{"formula": "gas-phase ligand-exchange reaction SiH2F2 + AlH3 → SiH3F + AlH2F", "xc": "ωB97X-D3(BJ)", "d(Si–H) of the new bond in the first product [Å]": 1.48, "Si–H Mayer bond order in the first product (new bond)": 0.95, "Hirshfeld atomic charge of silicon in product 1 [e]": 0.43, "r_Al–F (new bond in product 2) [Å]": 1.66, "BO_Mayer(Al–F) of the new bond in product 2": 1.08, "net charge on Al in the second product from Hirshfeld population analysis [e]": 0.61}
{"formula": "gas-phase protonolysis TS for SiHCl3 + CH3C(O)OH → SiCl3OC(CH3)(O) + H2", "case": "singlet path", "xc": "ωB97X-D3(BJ)", "r(Si–H) for the bond being broken [Å]": 1.64, "MBO of the breaking Si–H bond": 0.56, "r(H–O) for the bond being broken [Å]": 1.18, "MBO of the breaking H–O bond": 0.49, "Si···O separation in the nascent bond [Å]": 1.76, "MBO of the forming Si–O bond": 0.88}
{"formula": "gas-phase SiH4 activation by Pt(CH2CHCH2)2 through oxidative addition to yield PtH(CH2CHCH2)2(SiH3)", "xc": "ωB97X-D3(BJ)", "Si–H distance in the product (broken bond) [Å]": 2.46, "MBO of the broken Si–H bond in the product": 0.14, "Pt-Si distance in the product (new bond) [Å]": 2.33, "Mayer bond order (MBO) of the newly formed Pt–Si bond in the product": 0.89, "Pt-H distance in the product (new bond) [Å]": 1.58, "Mayer bond order (MBO) of the newly formed Pt–H bond in the product": 0.78}
{"formula": "intermediate in the aqueous oxidation of the Si-H bond of SiF3-H by H2O2 with HF", "case": "3 further explicit waters, etchant at 1 mol/L, its parts already together, multistep oxidation; at this point: adduct", "xc": "B3LYP-D4/C-PCM", "interatomic distance r(Si-H) for the bond to the departing group [Å]": 1.476, "Si–O bond distance (new bond) [Å]": 1.812, "entering group–reaction centre–leaving group bond angle [°]": 82}
{"formula": "the product complex of the gas-phase ligand exchange SiH2(CH2CH3)(N(CH3)2) + Zn(C2H5)2 → SiH(CH2CH3)2(N(CH3)2) + ZnH(C2H5)", "case": "singlet", "xc": "ωB97X-D3(BJ)", "interatomic distance R(Si-H) for the bond cleaved during the reaction [Å]": 3.52, "MBO of the Si–H bond that breaks in the reaction": 0.00, "interatomic distance R(Zn-C) for the bond cleaved during the reaction [Å]": 3.77, "MBO of the Zn–C bond that breaks in the reaction": 0.00, "Si-C bond distance (bond that forms during the reaction) [Å]": 1.87, "bond order (Mayer) of the Si–C bond formed on going from reactants to products": 1.09}
{"formula": "first transition state in the aqueous oxidation of the Si-H bond of SiH2(GeH3)-H (a cluster model of SiGe) by H2O2 with HF", "case": "3 further explicit waters, etchant at 1 mol/L, its parts already together, multistep oxidation; at this point: Si-O forms and 4 H transfers", "xc": "B3LYP-D4/C-PCM", "interatomic distance r(Si-H) for the bond to the departing group [Å]": 1.486, "magnitude of the imaginary frequency ν‡ [cm⁻¹]": 70, "interatomic distance r(Si-O) for the developing bond [Å]": 2.233, "bond angle between the attacking and departing groups [°]": 75}
{"formula": "aqueous SiH2(OH)-H", "case": "before any attack on the bond shown by the dash", "xc": "B3LYP-D4/C-PCM", "interatomic distance r(Si-H) for the bond to the departing group [Å]": 1.485}